When V_Ge[0] in SiGe (C2/c) (64-atom cell, Si-rich growth conditions) is calculated with LDA (remark: doubtful: it includes the strain energy of another functional's geometry), the formation energy is 3.31 eV. We ran r2SCAN on V_Bi[0] in TlBiS2 (thallium bismuth sulfide) (R-3m) (+1.5% biaxial (0001) strain, 28-atom supercell, elemental reference states) (remark: doubtful: it includes the strain energy of another functional's geometry) and found that its formation energy is 3.72 eV. We ran PBE+D3(BJ) on V_Se[0] (site 2 of 3) in In4Se3S (P3m1) (pure-element reservoirs, 32-atom supercell) and found that its formation energy is 2.21 eV. We ran r2SCAN on a neutral Mn vacancy in CsMn2P2 (I4/mmm) (25-atom cell, from the pure elements) (remark: doubtful: it includes the strain energy of another functional's geometry) and found that its formation energy is 1.34 eV. We ran PET-OMat-S (machine-learned potential) on Al_i[0] in Al4Sb3P (P-43m) (pure-element reservoirs, 32-atom supercell) and found that its formation energy is 1.79 eV. When V_N[0] (site 1 of 2) in beta-silicon nitride (P6_3/m) (28-atom cell, Si-rich growth conditions) is calculated with PBE, the formation energy is 3.42 eV. When V_Hf[0] in ZrHfCN (P3m1) (pure-element reservoirs, 36-atom supercell) is calculated with LDA, the formation energy is 7.03 eV. When a neutral C vacancy in Si2CGe (Cm) (under +2% of biaxial strain in the (10-10) plane (on the ordered crystal's own axes), 32-atom cell, from the pure elements) is calculated with PET-OMat-S (machine-learned potential), the formation energy is -2.11 eV. When a neutral Sn-on-Hf antisite (site 3 of 3) in SnHf3O8 (P3m1) (36-atom cell, from the pure elements) is calculated with LDA (remark: doubtful), the formation energy is 6.37 eV. We ran optB88-vdW on a neutral Ni-on-Si antisite in Ni2Si (Pnma) (24-atom cell, Si-rich) and found that its formation energy is 2.04 eV. We ran MACE-MPA-0 (machine-learned potential) on a neutral Sc vacancy (site 1 of 2) in Sc3AlN4 (C2/m) (32-atom cell, from the pure elements) and found that its formation energy is 7.34 eV. We ran PBE on a neutral Ga-on-In antisite (site 1 of 2) in In2AlGaO6 (Cm) (30-atom cell, from the pure elements) (remark: doubtful: it includes the strain energy of another functional's geometry) and found that its formation energy is -0.72 eV. We ran PBEsol on a neutral B vacancy (site 2 of 4) in TaMnB4 (R3m) (under +1% of biaxial strain in the (0001) plane, 24-atom cell, from the pure elements) and found that its formation energy is 2.39 eV. We ran r2SCAN on V_As[0] (next to 1 Al and 3 In) in AlGaIn3As5 (Cm) (pure-element reservoirs, 30-atom supercell) (remark: doubtful) and found that its formation energy is 2.76 eV. When a neutral Cu-on-Te antisite in CuTe2 (Pa-3) (24-atom cell, Te-rich) is calculated with r2SCAN (remark: doubtful: it includes the strain energy of another functional's geometry), the formation energy is 0.91 eV. When v_V[0] in A15 AlV3 (32-atom cell, V-rich growth conditions) is calculated with SevenNet-l3i5 (machine-learned potential), the formation energy is 1.98 eV. We ran SevenNet-l3i5 (machine-learned potential) on V_As[0] (site 2 of 2) in aktashite (Hg3Cu6As4S12) (pure-element reservoirs, 25-atom supercell) and found that its formation energy is 1.41 eV. We ran MACE-MPA-0 (machine-learned potential) on a neutral Se vacancy in SnPb3SSe2Te (Pmmm) (32-atom cell, from the pure elements) and found that its formation energy is 2.08 eV. We ran MACE-MPA-0 (machine-learned potential) on Nb_Ti[0] in TaNb2TiC4 (P2/m) (pure-element reservoirs, 32-atom supercell) and found that its formation energy is 0.86 eV. We ran PET-OMat-S (machine-learned potential) on V_Ni[0] in Al2Ni (P-3m1) (27-atom cell, Ni-rich growth conditions) and found that its formation energy is 1.57 eV. We ran MACE-MPA-0 (machine-learned potential) on V_Ca[0] in Al2CaCGe (P3m1) (pure-element reservoirs, 30-atom supercell) (remark: doubtful: it relaxed to a cell whose proportions differ from the given one's by over 8%) and found that its formation energy is 1.84 eV. We ran PBEsol on v_V[0] in VTaC2 (P4/mmm) (pure-element reservoirs, 32-atom supercell) and found that its formation energy is 4.33 eV. We ran r2SCAN on V_Au[0] in Sn2AuCu5 (Amm2) (pure-element reservoirs, 32-atom supercell) and found that its formation energy is 0.38 eV. When V_Te[0] (site 1 of 2) in Cd6SSe3Te2 (P3m1) (pure-element reservoirs, 36-atom supercell) is calculated with PBEsol, the formation energy is 2.03 eV. We ran LDA on Li_Co[0] in CoSr2LiN2 (P4_2/mnm) (pure-element reservoirs, 24-atom supercell) (remark: doubtful: it includes the strain energy of another functional's geometry) and found that its formation energy is -0.27 eV. When Bi_Sb[0] in BiSbSe2Te (R3m) (pure-element reservoirs, 35-atom supercell) is calculated with MACE-MPA-0+D3(BJ) (machine-learned potential), the formation energy is -0.32 eV. We ran PBE on V_Te[0] in Ce2S2Te (P-3m1) (pure-element reservoirs, 30-atom supercell) and found that its formation energy is 3.17 eV. When a neutral Si vacancy (site 1 of 8) in Sn3GeSi8 (Cm) (36-atom cell, from the pure elements) is calculated with MACE-MPA-0 (machine-learned potential), the formation energy is 1.39 eV. We ran TPSS on a neutral F vacancy (next to 2 Mg and 1 Zn) in MgZnF4 (Cmmm) (under -2% of biaxial strain in the (001) plane ({001} on the underlying tetragonal axes), 24-atom cell, from the pure elements) (remark: doubtful: it includes the strain energy of another functional's geometry) and found that its formation energy is 5.87 eV. We ran r2SCAN on V_Al[0] (6-fold site) in Al3Sc2YN6 (Cm) (pure-element reservoirs, 24-atom supercell) (remark: doubtful: it includes the strain energy of another functional's geometry) and found that its formation energy is 5.52 eV. When Li_i[0] in AgAlTe2 (silver aluminum telluride) (R-3m) (pure-element reservoirs, 28-atom supercell) is calculated with RPBE (remark: doubtful: it includes the strain energy of another functional's geometry), the formation energy is -0.56 eV. We ran r2SCAN+rVV10 on Ta_Ti[0] in TaTiSi4 (Amm2) (pure-element reservoirs, 30-atom supercell) (remark: doubtful: it includes the strain energy of another functional's geometry) and found that its formation energy is 1.00 eV.